Be2SnSiAs4 (I-4) | r²SCAN | net magnetization 0.0 Bohr magnetons per atom
Sc3SbTe2 (Cmcm, no. 63) | r2SCAN+rVV10 | net magnetization 0.0 Bohr magnetons per atom
Lu2PtSi2 (C2/m, no. 12) | r²SCAN | net magnetization 0.1 Bohr magnetons per atom
TaRhTe4 (Pmn21) | r2SCAN+D4 | net magnetization 0.0 Bohr magnetons per atom
V2GaN (P63/mmc) | r²SCAN | net magnetization 0.0 Bohr magnetons per atom
Zr4ON3 (Cmmm, no. 65) | r²SCAN | net magnetization 0.0 Bohr magnetons per atom
ThTaC2 (R-3m, no. 166) | r²SCAN | net magnetization 0.0 Bohr magnetons per atom
Hf5BN4 (I4/m, no. 87) | PBEsol | net magnetization 0.0 Bohr magnetons per atom
NiAs-type PtSb (P63/mmc, no. 194) | r²SCAN | net magnetization 0.0 Bohr magnetons per atom
Y3Al4 (Cmcm, no. 63) | r²SCAN | net magnetization 0.0 Bohr magnetons per atom
LiPdSb (P63/mmc, no. 194) | r²SCAN | net magnetization 0.0 Bohr magnetons per atom
Nb3Be3B (Fd-3m) | r²SCAN | net magnetization 0.0 Bohr magnetons per atom
In2BiP (I-42d) | r²SCAN | net magnetization 0.0 Bohr magnetons per atom
Sc5Ni2Bi (I4/mcm, no. 140) | r²SCAN (remark: the magnetic order is undecided) | net magnetization 0.1 Bohr magnetons per atom
platinum ditelluride (P-3m1, no. 164) | r2SCAN+D4 | net magnetization 0.0 Bohr magnetons per atom
Ti5Ga3 (I4/mcm, no. 140) | r²SCAN (remark: the magnetic order is undecided) | net magnetization 0.0 Bohr magnetons per atom